{"compound": "Ru(tmm) adsorbed on Ru(10-15)", "system": "tmm: trimethylenemethane", "method": "rev-vdW-DF2", "d_min(Ru_ads-Ru_surf) [Å]": 2.45, "nearest-neighbour C_ads–Ru_surf distance [Å]": 2.19, "longest C-C bond length in the adsorbate [Å]": 1.48, "Ru–C bond distance in the adsorbate [Å]": 2.11}